First-principles data

Formula, Symmetry, System, Theory, Remark, Result
KNa2P, "Pmmn, No. 59", "(100) facet, 9.8 Å slab", HSE12, doubtful: it includes the strain energy of another functional's geometry, specific surface energy 0.45 J m-2
CaAuBiSe3, "P21/m, No. 11", "(010) facet, 6.0 Å slab", PBEsol, -, ⟨dNN⟩ 2.609 Å; slab thickness d between the centres of the outermost atoms 5.482 Å; minimum nearest-neighbour distance 2.413 Å
Hf2InB2, "Cmmm, No. 65", "(110) facet, 9.1 Å slab", HSE06, -, DOS within ~0.2 eV of EF 0.258 states/eV per atom
Zr2ZnAl, I4/mmm, "(100) surface, 8.6 Å film", HSE06, doubtful: it includes the strain energy of another functional's geometry, specific surface energy 1.69 J m-2
Eu2Se3S, Imm2, -, PET-OMat-S (machine-learned potential), -, aggregate shear-wave velocity VS 1.634 km/s; elastic Debye temperature θD 179.9 K
CaZrTeO6, "P312, No. 149", "H dopant on an O site, 1 of 18 replaced", r2SCAN, -, substitution energy E_sub 4.37 eV
MgSnO2, "Ama2, No. 40", "(100) facet, 14.5 Å slab", r2SCAN+rVV10, -, calculated band-gap energy 2.25 eV
ScInMnSe3, Cmcm, "(110) surface, 3.7 Å film", HSE06, not the ground state; doubtful: it includes the strain energy of another functional's geometry, specific surface energy 0.52 J m-2